| compound | space group | case | theory | remark | result |
|---|---|---|---|---|---|
| aminated monoclinic HfO2(001) surface carrying 3.8 μ-NH2 and 3.8 μ-OH groups per nm² | - | etch step *Hf + *NH2 + HI(g) → *Hf-I + NH3(g) (HI turning NH2 into NH3), 1.06 nm² cell | r2SCAN+rVV10 | not checked against measurements; no saddle was found; the surface is metastable, as it has a lower form | activation barrier from the start of the path 0.00 eV |
| rhodium metal (Rh) | Fm-3m, cubic | (3 -1 1) face, unreconstructed, vicinal to (100) | RPBE on rescaled PBEsol geometries | not checked against measurements | surface energy γ 2.18 J m⁻² |
| NO adsorbed on Al-terminated RuAl(100) | - | - | RPBE//rev-vdW-DF2 | the same calculation in rev-vdW-DF2 missed its lab check | ΔE_ads (negative for stable adsorption) -2.51 eV; formation energy taking NH3(g), H2O(g) and H2(g) as reference states 1.59 eV |
| amorphous oxide with a metal composition of In:Ga:Zn = 10:1:1 | - | O atom (bonded to 3 In and 1 Zn; 3.58 Å from the defect) at an O vacancy (charge 0; the missing O was bonded to 2 In and 1 Ga; nearest metals In at 1.7 Å, In at 1.8 Å, Ga at 2.2 Å, In at 3.6 Å and Zn at 3.8 Å) | r²SCAN | not checked against measurements; a learned potential made the glass; it may ionize in a larger cell; with the core hole its sign may differ | ΔEB(O 1s, initial state) with respect to the pristine-film O average -0.41 eV; O 1s binding energy shift in the initial-state approximation, relative to the same atom without the defect -0.30 eV |
| interstitial F at the coincidence interface of Si-terminated NiSi2(111) with Ti-terminated TiN(111) | - | one solute atom per 0.88 nm², matched at 7:12 surface cells, rotated by 10.9°, TiN strained by -2.8% and -2.8% | r²SCAN | not checked against measurements; an idealized interface, with no sites tried inside the TiN; the conductor would break within itself first | surface segregation energy of an interstitial solute from bulk NiSi2 onto the NiSi2 fracture surface (< 0 when bound) -4.14 eV |
| pair of neutral Co and Hf atoms in vacuum | - | lowest electronic state found, relative to the separate atoms | scalar-relativistic LDA | not checked against measurements; lacks spin-orbit coupling, which matters here | two-body interaction energy at 1 Å separation 118.2 eV; two-body interaction energy at 1.1 Å separation 66.98 eV; two-body interaction energy at 1.2 Å separation 36.47 eV; two-body interaction energy at 1.3 Å separation 18.10 eV; two-body interaction energy at 1.4 Å separation 7.206 eV; two-body interaction energy at 1.5 Å separation 0.911 eV |
| loss of one H from SiH3OC(CH3)(CHC(CH3)(O))* to form SiH2OC(CH3)(CHC(CH3)(O))* and H* on iridium (211) | - | - | rev-vdW-DF2 | not checked against measurements; a lower, chelated state may have been missed; a pose with a barely broken bond is lower | energy of reaction with all species adsorbed separately -1.67 eV |
| the gas-phase ion-pair formation e⁻ + SiH3(NEtMe) → SiH2(NEtMe)⁺ + H⁻ + e⁻ | - | - | CCSD(T)//ωB97X-D3(BJ) | not checked against measurements | thermochemical onset at 0 K 9.23 eV |
| otherwise H-covered Ge(110) | - | reaction Ge2H6(g) → GeH3* + GeH3* (dissociative adsorption) at two bonded surface atoms (bare Ge and bare Ge), 1.36 nm² cell | HSE06-D3(BJ)//r2SCAN+rVV10 | r2SCAN+rVV10 missed its lab check on barriers | activation energy with respect to the adsorbed reactant 0.79 eV; ΔETS with reactants at infinite separation as reference 0.17 eV; ΔE‡_overall, largest rise from any state to a subsequent one 0.79 eV |
| SiH3SiH2SiH2 adsorbed on Si-terminated PtSi(011) (axes b < a < c) | - | - | r2SCAN+rVV10//rev-vdW-DF2 | the same calculation in rev-vdW-DF2 missed its lab check | E_form using SiH4 gas and H2 gas as references -1.19 eV |
| the gas-phase ion-pair formation e⁻ + SF3Cl → SF2Cl⁺ + F⁻ + e⁻ | - | - | r2SCAN-D4//ωB97X-D3(BJ) | not checked against measurements | thermochemical onset at 0 K 8.69 eV |
| cubic gallium(III) phosphide | - | Ga-site Mo (MoGa), charge +1, 2 unpaired electrons | PBEsol | from a small supercell, whose images affect the defect strongly | direction-independent on-site spring constant k of molybdenum 17.1 eV/Å² |
| Al | Fm-3m | I on Al's site | r2SCAN + defect scattering theory | - | dilute-limit defect resistivity per at.% 3.81 μΩ cm per at.% |
| CuCa2 | Pnma, orthorhombic | axes b < a < c | r²SCAN | without dispersion, so weakly bound layers or chains may lie too far apart | a 6.083 Å; b 4.144 Å; unit-cell parameter c 14.542 Å |
| beta-silicon nitride | - | C–O defect pair (CN–ON), charge 0, on the N site with 3 Si at 1.73 to 1.74 Å and the N site with 3 Si at 1.73 Å, atom: Si with 1 C at 1.71 Å, 2 N at 1.73 Å and 1 O at 1.86 Å, 1.7 Å from the defect | r²SCAN | - | QTAIM atomic charge of Si in the ground state 3.00 e; Bader charge difference Δq of Si (defective minus pristine crystal) -0.08 e |
| MoCl* dissociation to Mo* and Cl* on Mo(321) at a preadsorbed Si coverage of 16.2 nm⁻² | - | 1.11 nm² cell | r2SCAN+rVV10//rev-vdW-DF2 | the same calculation in rev-vdW-DF2 missed its lab check on clean surfaces' barriers; the surface itself rearranges; the layer rearranges into a higher form than its reference, and a lower one may exist | Ea,rev (from separately adsorbed products) 0.31 eV |